DFT results

Calculations on MgB₇(011) (Imma) on an InAs(110) (F4̄3m) substrate with r2SCAN+rVV10 yield an interface separation energy of 1.69 J m⁻², a minimum atom–atom distance between film and substrate of 2.14 angstrom and an interface dipole of 0.906 eV.
Calculations on Rh(111) on Li2CO3(001) (zabuyelite structure) with r2SCAN+rVV10 (remark: this method failed a lab check: a work of adhesion's change between two substrates) yield a work of interfacial separation per unit area of 0.510 J m⁻², a work of adhesion (limited to the metal's work of cohesion) of 0.511 J m⁻² and a contact angle of 144 degrees.